Simulation summary

Within DFT (PBEsol), Sn₂SiGe₃ (No. 156) is found to have a Debye temperature from elastic constants of 291.8 K.
CoNiCuAl2 (P3m1) was studied in DFT (PBEsol), where its second-order elastic constant C33 equals 313.0 GPa, its second-order elastic constant C44 equals 47.62 GPa, its Poisson's ratio (Voigt–Reuss–Hill average) equals 0.322, its polycrystalline P-wave velocity equals 6.185 km/s, its isotropic aggregate VS equals 3.168 km/s and its Debye temperature from elastic constants equals 450.7 K.
Ca₂Co₃Ag (No. 166) was studied in WC, where its computed energy band gap equals 0.00 eV.
CuF3 (R-3c) (-1.2% biaxial strain in the (10-10) plane) was studied in PET-OMAD-S+D3(BJ) (machine-learned potential), where its softest optical mode frequency at q = 0 (negative if unstable) equals 122.8 cm-1.
Within HSE06 hybrid DFT, YAgF₄ (No. 123) is found to have a cell volume per atom of 14.5 Å3/atom.
Within r2SCAN meta-GGA, Cu₃AsSe₄ (No. 121) (shear strain of +4.5% between the [110] and [001] directions) is found to have a nearest-neighbor distance averaged over all atoms of 2.384 angstrom, a shortest Se–X distance (X in the first shell) of 2.373 angstrom and a longest center-to-vertex distance in the Se coordination polyhedron of 2.492 angstrom.
YZn₂GaAl (No. 44) was studied in HSE06 hybrid DFT, where its density of electronic states g(E) within roughly 0.2 eV on either side of the Fermi level equals 0.171 states/eV per atom.
Within DFT (PBEsol), BeZnTeSe (No. 26) is found to have a CBM effective mass of 0.30 m_e.
Within PET-OMat-S (machine-learned potential), Ge₃Pb₃C₂ (No. 25) is found to have a softest optical mode frequency at q = 0 (negative if unstable) of -33.54 cm-1.
Within DFT (PBEsol), GeSi5N8 (F-43m) (-0.8% uniaxial strain along [111]) is found to have a strain energy Es of 1.189 meV per atom and an axial stress under uniaxial loading (tensile positive) of -5.591 GPa.
ScCo₂BSi (No. 107) was studied in r2SCAN meta-GGA, where its density of electronic states g(E) within roughly 0.2 eV on either side of the Fermi level equals 0.361 states/eV per atom, its free-carrier plasma energy averaged over all directions equals 4.993 eV, its intraband plasma frequency ωp (E ∥ ab) equals 4.295 eV, its c-axis Drude plasma frequency equals 6.156 eV, its ρ × λ (directional average) equals 11.18 10⁻¹⁶ Ω m² and its resistivity–mean free path product in the basal plane equals 14.41 10⁻¹⁶ Ω m².
Hf₃PtSe₈ (No. 164) (+1.6% biaxial strain parallel to (0001)) was studied in r2SCAN+D3(BJ), where its cell volume per atom equals 24.8 Å3/atom.
Ca₂Mg₄SSe₅ (No. 2) was studied in DFT (PBEsol), where its ΔHf equals -1.53 eV per atom.
W₂TiSi₂C₅ (No. 160) (+3% strain applied along the [0001] axis) was studied in DFT (PBEsol), where its density of electronic states g(E) within roughly 0.2 eV on either side of the Fermi level equals 0.359 states/eV per atom, its strain energy Es equals 11.06 meV per atom and its axial stress under uniaxial loading (tensile positive) equals 10.21 GPa.
Within r2SCAN meta-GGA, InGa₃AsN₃ (No. 6) is found to have an average distance from As to its 4 nearest neighbors of 2.355 angstrom and an average distance from N to its 4 nearest neighbors of 2.063 angstrom.
Within DFT (PBEsol), NbPt₃ (No. 194) is found to have a softest optical mode frequency at q = 0 (negative if unstable) of 84.85 cm-1, a phonon contribution to the basal-plane electrical resistivity at 300 K of 39.87 uOhm cm, a phonon-limited resistivity along the c axis at 300 K of 52.19 uOhm cm, a dimensionless electron–phonon coupling λel-ph of 0.409 and an average distance an electron travels between collisions at 300 K of 6.684 nm.
Mg₂Si₂P₃As (No. 5) was studied in DFT (PBEsol), where its cell volume per atom equals 21.3 Å3/atom.
Within DFT-LDA, RbYF4 (P4/mmm) is found to have a cell volume per atom of 15.1 Å3/atom.
Within MACE-MPA-0 (machine-learned potential), Rh₂Cu₃ (No. 166) is found to have a cell volume per atom of 13.9 Å3/atom.
NbRhCoZn (I-4m2) (at 20 GPa) was studied in r2SCAN meta-GGA, where its cell volume per atom equals 12.6 Å3/atom.
Within r2SCAN meta-GGA, MgCdCuInSe₄ (No. 8) is found to have a cell volume per atom of 26.1 Å3/atom.
Within r2SCAN meta-GGA, YSc₂In₂N₅ (No. 139) is found to have a cell volume per atom of 12.6 Å3/atom.
Mg4Au4Al3Ga (P-43m) was studied in rev-vdW-DF2 (remark: doubtful: it includes the strain energy of another functional's geometry), where its ΔHf equals -0.44 eV per atom.
Within DFT (PBEsol), WRh₃ (No. 194) is found to have a density of electronic states g(E) within roughly 0.4 eV on either side of the Fermi level of 0.697 states/eV per atom and a maximum zone-centre vibrational frequency of the computational cell of 254.4 cm-1.
Sc₂S₂BrI (No. 25) was studied in r2SCAN+D3(BJ), where its lattice parameter a equals 3.826 angstrom, its cell parameter along the b axis equals 5.076 angstrom, its lattice parameter c equals 8.476 angstrom, its calculated density equals 3.640 g cm⁻³ and its nearest-neighbor distance averaged over all atoms equals 2.625 angstrom.
NaGaH₄ (No. 63) was studied in r2SCAN meta-GGA, where its static dielectric constant equals 6.5.
V₂Zn₃ (No. 2) was studied in HISS, where its density of electronic states g(E) within roughly 0.4 eV on either side of the Fermi level equals 0.239 states/eV per atom, its degree of spin polarisation around EF equals -26.24 % and its largest single-site spin moment (m_max) equals 1.052 μB.
Within r2SCAN meta-GGA, WTlOBr4 (C2/m) (+1.6% biaxial strain in the (100) plane) is found to have a density of electronic states g(E) within roughly 0.2 eV on either side of the Fermi level of 0.871 states/eV per atom.
delafossite CuInO2 (R-3m) (+1.2% shear strain between [0001] and [1-100]) was studied in HSE06 hybrid DFT, where its computed direct band gap equals 2.647 eV, its strain energy Es equals 0.118 meV per atom and its shear component of the stress tensor equals 0.230 GPa.
Within B3LYP+SOC, chalcopyrite CdSiAs₂ (shear strain of +1.5% between the [110] and [001] directions) (remark: without LO-TO splitting) is found to have a highest Γ-point phonon frequency of 373 cm-1.
In experiments on unstrained CuAlSe2 (chalcopyrite, I-42d), the band gap is 2.67 eV (298 K). CuAu-ordered CuAlSe₂ (-0.8% strain applied along the [110] axis) was studied in DFT-LDA, where its computed direct band gap equals 1.013 eV.
Cd₂Sn₂P₃Sb (No. 5) was studied in r2SCAN meta-GGA, where its computed energy band gap equals 0.43 eV.